DFT results

Crystal	Symmetry	System	Theory	Result
ZnNbF6	P312	-	OFR2	electronic density of states near the Fermi level (within about 0.2 eV) 1.484 states/eV per atom
RhIn2	Cmc21	+1.5% uniaxial strain along [001]	hybrid DFT (HSE06)	electronic density of states near the Fermi level (within about 0.2 eV) 0.275 states/eV per atom; strain-induced change in total energy 0.952 meV atom⁻¹; uniaxial stress σ (positive in tension) 0.976 GPa
tetragonal RhCo3Al4	P4/mmm	-	hybrid DFT (HSE06)	electronic density of states near the Fermi level (within about 0.2 eV) 0.216 states/eV per atom; Voigt–Reuss–Hill shear modulus 140.5 GPa; Young's modulus (Voigt–Reuss–Hill average) 343.7 GPa; single-crystal elastic constant C11 377.9 GPa; single-crystal elastic constant C12 120.3 GPa; single-crystal elastic constant C13 121.3 GPa
vulcanite CuTe	-	+3% (001) biaxial strain	HSE12s+SOC	electronic density of states near the Fermi level (within about 0.2 eV) 0.328 states/eV per atom; mean magnitude of the group velocity on the Fermi surface 7.527 10⁵ m/s
Cr3N	P6322	-3% biaxial strain in the (0001) plane	r²SCAN+rVV10	electronic density of states near the Fermi level (within about 0.2 eV) 0.840 states/eV per atom; strain-induced change in total energy 29.74 meV atom⁻¹; average of the two in-plane principal stresses (tension taken as positive) -16.73 GPa
tetragonal Ti3Pt2Si	P4/mmm	with the lattice vectors of Ti3Pt2Ga	HSEsol	electronic density of states near the Fermi level (within about 0.2 eV) 0.599 states/eV per atom
hexagonal YTiB4	P6/mmm	with the lattice vectors of YZrB4	DFT (r2SCAN)	electronic density of states near the Fermi level (within about 0.2 eV) 0.268 states/eV per atom; unscreened plasma energy averaged over polarisation directions 5.056 eV; ħω_p,ab 5.267 eV; ħω_p,c 4.607 eV; orientation-averaged ρλ product 12.51 10⁻¹⁶ Ω m²; bulk resistivity × MFP, basal plane 11.55 10⁻¹⁶ Ω m²
hexagonal Cr2AlB	P6_3/mmc	uniaxial [11-20] strain of +1.6%	HLE17	electronic density of states near the Fermi level (within about 0.2 eV) 0.845 states/eV per atom
ZrIr2Ga	I4/mmm	on the lattice of TiIr2Ga	DFT (LDA)	electronic density of states near the Fermi level (within about 0.2 eV) 0.225 states/eV per atom; mean magnitude of the group velocity on the Fermi surface 8.726 10⁵ m/s
MoSi2-type Zr2Pd	I4/mmm	-	hybrid DFT (HSE06)	electronic density of states near the Fermi level (within about 0.2 eV) 0.526 states/eV per atom; mean magnitude of the group velocity on the Fermi surface 5.611 10⁵ m/s
tetragonal ZrTaSi	I4/mmm	+1.5% shear, axes [001] and [100]	hybrid DFT (HSE06)	electronic density of states near the Fermi level (within about 0.2 eV) 0.347 states/eV per atom; strain-induced change in total energy 1.263 meV atom⁻¹; shearing stress 1.489 GPa
Ti3InB	Pm-3m	-	optB88-vdW	electronic density of states near the Fermi level (within about 0.2 eV) 0.755 states/eV per atom
hexagonal Pd6GeSi2	P-62m	-	hybrid DFT (HSE06)	electronic density of states near the Fermi level (within about 0.2 eV) 0.157 states/eV per atom
antiperovskite Co3MgC	-	-	DFT (LDA)	electronic density of states near the Fermi level (within about 0.2 eV) 0.884 states/eV per atom; spin polarization P close to the Fermi level -31.48 %; highest spin magnetic moment among all atomic sites 0.310 μB
ScTa3	P63/mmc	-	r²SCAN+SOC	electronic density of states near the Fermi level (within about 0.2 eV) 0.999 states/eV per atom
orthorhombic Mg2Zn2S3Te	Cmmm	with the lattice vectors of Mg2Cd2S3Te	DFT (PBEsol)	electronic density of states near the Fermi level (within about 0.2 eV) 0.144 states/eV per atom